{"compound": "SiTe2", "space_group": "P21/c", "system": "(001) surface", "method": "r2SCAN+rVV10", "valence band maximum below the vacuum level [eV]": 5.22}